Calculations on NiAs-type magnesium selenide with r2SCAN yield a high-frequency dielectric constant ε$_∞$ (r2SCAN) of 5.86. Measurements on MgSe (rock salt, Fm-3m) find an electronic permittivity of 5.9.
Calculations on Zn$_2$Al$_3$Sb$_3$Te$_2$ (space group #5) with r2SCAN yield a high-frequency dielectric constant ε$_∞$ (r2SCAN) of 9.44.
With r2SCAN, we obtain for Pb$_3$Zr$_2$TiO$_9$ (space group #156) a high-frequency dielectric constant ε$_∞$ (r2SCAN) of 5.94.
Calculations on Li$_2$Ba$_2$Mg$_2$Al$_2$GeSiN$_8$ (space group #5) with r2SCAN yield a high-frequency dielectric constant ε$_∞$ (r2SCAN) of 4.92.